GGA-PBEsol run on tetragonal TaCuSi₂ in P4/nmm, no. 129 finished: bulk modulus = 184 GPa
GGA-PBEsol run on CsF3 in R-3m finished: bulk modulus = 21 GPa